Calculated properties

[r²SCAN] cubic strontium fluoride, (331) slab: surface energy = 0.58 J/m²; vs observed: SrF2 (fluorite, Fm-3m): surface energy 0.356 J/m² (controlled cleavage)
[r²SCAN] tetragonal C₂NbTi (P4/mmm), (110) slab: surface energy = 1.57 J/m²
[r²SCAN] cubic TlZr₃ (Pm3̄n), (100) slab: surface energy = 1.66 J/m²
[r²SCAN] ZrPt (Cmcm), (001) surface: surface energy = 2.06 J/m²
[r²SCAN] δ-Al₃Ni₂, (0001) slab, without spin polarization: surface energy = 1.86 J/m²
[r²SCAN] Mn₃NZn antiperovskite, (111) slab: surface energy = 1.69 J/m²
[r²SCAN] rhombohedral Li₅LuNd₄S₈Se₂ (R3̄m), (0001) slab: surface energy = 0.32 J/m²
[r²SCAN] orthorhombic AlLaMg (Pnma), (100) slab: surface energy = 1.03 J/m²
[r²SCAN] trigonal C₃GaHf₄ (P3m1), (0001) slab: surface energy = 2.07 J/m²
[r²SCAN] VCr3 (Fm-3m), (111) surface: surface energy = 2.90 J/m²
[r²SCAN] Zr6AgAu (Pm-3), (211) surface: surface energy = 1.76 J/m²
[r²SCAN] tetragonal Hf₂Ni₂Os₃Ti₃ (P4mm), (001) slab, without spin polarization: surface energy = 2.26 J/m²